DFT results

Task: estimate the HSE result for a P vacancy near the interface of HfO2 on InP(001) with In surface termination (d = 8.0 Å from interface 1 on the InP side, upper InP (001) face with cation termination contacting HfO2, 4×In coordination) (remark: one site in one model; this method missed its lab check).
Answer: Fermi contact coupling of 115In at the atom carrying the most spin, charge state 0 2791.8 MHz

Task: estimate the HSE result for a near-interface oxygen vacancy in the Al2O3/In-terminated InAs(001) stack (1.1 Å into the amorphous Al2O3 from interface 2, the lower cation-terminated (001) face of InAs against Al2O3, at a site bonded to 2 Al + 1 In) (remark: one site in one model; this method missed its lab check).
Answer: Fermi contact coupling of 115In at the atom carrying the most spin, charge state +1 3396.5 MHz

Task: estimate the HSE result for an In vacancy near the interface of pseudomorphic In0.5Ga0.5As on InP(001) (0.8 Å into the InP from interface 1, at a site bonded to 2 As + 2 P) (remark: one site in one model; the defect moves or rebonds away from this site; this method missed its lab check).
Answer: Fermi contact coupling of 115In at the atom carrying the most spin, charge state +2 1381.7 MHz

Q: What does HSE give for interstitial In near the interface of amorphous SiO2 on amorphous InGaZnO4 (model 2) (0.6 Å from interface 1 in a-SiO2, bonded to 6 O for q = +3 and to 6 O for q = +1) (remark: one site in one model; this method missed its lab check)?
A: The Fermi contact coupling of 115In at the atom carrying the most spin, charge state +2 is 11340.5 MHz.